According to DFT-HSE06, Fe on La's site in hexagonal La2O3 (space group P-3m1) (charge +1, spin 3, about Cs symmetry, nucleus: O with 1 Fe at 1.91 Å and 3 La at 2.50 to 2.62 Å, 1.91 Å from the atom with the most spin) has a ¹⁷O HFC principal value Aii (lowest in magnitude) of -6.83 MHz, an intermediate-magnitude principal value of the ¹⁷O hyperfine tensor of -6.85 MHz, a ¹⁷O HFC principal value Aii (greatest in magnitude) of -9.78 MHz and an A_iso^core(¹⁷O) of 4.12 MHz.

At the DFT-HSE06 level, Ta_Zr-Ga_Zr in monoclinic zirconium(IV) oxide (space group P21/c) (charge +1, spin 1/2, about C1 symmetry, nucleus: O with 3 Zr at 2.04 to 2.18 Å, 2.93 Å from the atom with the most spin) (remark: a lower, rearranged state exists) shows a ¹⁷O HFC principal value Aii (lowest in magnitude) of 0.29 MHz, an intermediate-magnitude principal value of the ¹⁷O hyperfine tensor of 0.58 MHz, a ¹⁷O HFC principal value Aii (greatest in magnitude) of -12.3 MHz and an A_iso^core(¹⁷O) of 3.44 MHz.

According to DFT-HSE06, Al on Hf's site next to Ta on Hf's site in HfO2 (space group Pca21) (charge +1, spin 1/2, about C1 symmetry, nucleus: O with 1 Al at 1.96 Å and 2 Hf at 2.04 to 2.17 Å, 2.4 Å from the atom with the most spin) (remark: the electron may be partly the host's own) has a ¹⁷O HFC principal value Aii (lowest in magnitude) of -4.12 MHz, an intermediate-magnitude principal value of the ¹⁷O hyperfine tensor of -4.65 MHz, a ¹⁷O HFC principal value Aii (greatest in magnitude) of -80.2 MHz and an A_iso^core(¹⁷O) of 21.3 MHz.

At the DFT-HSE06 level, Ge_Ga-Fe_Ga in beta-gallium sesquioxide (space group C2/m) (charge +1, spin 5/2, on the Ga site with 4 O at a mean 1.84 Å and the Ga site with 6 O at a mean 2.00 Å, about C1 symmetry, nucleus: O with 2 Ga at 1.84 to 1.95 Å and 1 Fe at 1.93 Å, 1.93 Å from the atom with the most spin) shows a ¹⁷O HFC principal value Aii (lowest in magnitude) of -9.61 MHz, an intermediate-magnitude principal value of the ¹⁷O hyperfine tensor of -12.8 MHz, a ¹⁷O HFC principal value Aii (greatest in magnitude) of -19.3 MHz and an A_iso^core(¹⁷O) of 4.13 MHz.

At the DFT-HSE06 level, Ta_Hf-Sc_Hf in hafnium zirconate (space group Pc) (polar orthorhombic phase, Hf and Zr in alternate (001) planes, charge -1, spin 1/2, about C1 symmetry, nucleus: O with 1 Ta at 2.13 Å, 2 Zr at 2.15 to 2.24 Å and 1 Hf at 2.25 Å, 2.13 Å from the atom with the most spin) shows a ¹⁷O HFC principal value Aii (lowest in magnitude) of 4.38 MHz, an intermediate-magnitude principal value of the ¹⁷O hyperfine tensor of 5.33 MHz, a ¹⁷O HFC principal value Aii (greatest in magnitude) of -5.73 MHz and an A_iso^core(¹⁷O) of 1.35 MHz.

According to DFT-HSE06, Zn_Al-C_Al in corundum (aluminum(III) oxide) (charge +3, spin 3/2, about C3 symmetry, nucleus: O with 3 Al at 1.86 to 1.94 Å, with the most spin, mean of 3 alike) (remark: a state with opposed spins is lower; the ground state is unsure) has a ¹⁷O HFC principal value Aii (lowest in magnitude) of 24.8 MHz, an intermediate-magnitude principal value of the ¹⁷O hyperfine tensor of 24.9 MHz, a ¹⁷O HFC principal value Aii (greatest in magnitude) of -95.3 MHz and an A_iso^core(¹⁷O) of 33.5 MHz.

According to DFT-HSE06, V_O-Hf_Y in cubic yttrium sesquioxide (space group Ia-3) (charge 0, spin 1/2, on the Y site with 6 O at a mean 2.28 Å, about C1 symmetry, nucleus: O with 4 Y at 2.23 to 2.31 Å, 2.31 Å from the atom with the most spin) has a ¹⁷O HFC principal value Aii (lowest in magnitude) of -8.61 MHz, an intermediate-magnitude principal value of the ¹⁷O hyperfine tensor of -9.30 MHz, a ¹⁷O HFC principal value Aii (greatest in magnitude) of -18.4 MHz and an A_iso^core(¹⁷O) of 1.81 MHz.

At the DFT-HSE06 level, the point defect Ni_Hf in hafnium(IV) silicate (space group I41/amd) (charge -2, spin 1, about C2v symmetry, nucleus: O with 1 Si at 1.61 Å, 1 Hf at 2.16 Å and 1 Ni at 2.20 Å, 2.2 Å from the atom with the most spin, mean of 2 alike) shows a ¹⁷O HFC principal value Aii (lowest in magnitude) of -11.4 MHz, an intermediate-magnitude principal value of the ¹⁷O hyperfine tensor of -11.5 MHz, a ¹⁷O HFC principal value Aii (greatest in magnitude) of -18.0 MHz and an A_iso^core(¹⁷O) of 0.97 MHz.

According to DFT-HSE06, Ti_Mg-Li_Mg in magnesium monoxide (charge 0, spin 1/2, about Cs symmetry, nucleus: O with 1 Ti at 1.97 Å, 4 Mg at 2.08 to 2.18 Å and 1 Li at 2.24 Å, 1.97 Å from the atom with the most spin) has a ¹⁷O HFC principal value Aii (lowest in magnitude) of 2.12 MHz, an intermediate-magnitude principal value of the ¹⁷O hyperfine tensor of 3.25 MHz, a ¹⁷O HFC principal value Aii (greatest in magnitude) of 3.57 MHz and an A_iso^core(¹⁷O) of -2.08 MHz.

According to DFT-HSE06, Na_i-B_Si in quartz (silicon(IV) oxide) (space group P3221) (charge +1, spin 1/2, about C1 symmetry, nucleus: O with 1 Si at 1.67 Å and 1 Na at 2.26 Å, with the most spin) (remark: not fully relaxed) has a ¹⁷O HFC principal value Aii (lowest in magnitude) of 89.6 MHz, an intermediate-magnitude principal value of the ¹⁷O hyperfine tensor of 90.8 MHz, a ¹⁷O HFC principal value Aii (greatest in magnitude) of -310 MHz and an A_iso^core(¹⁷O) of 111 MHz.